Compound  Space group  Method  Formation energy from the elements [eV atom⁻¹]
Zr2Pd  I4/mcm, no. 140  BLYP  -0.48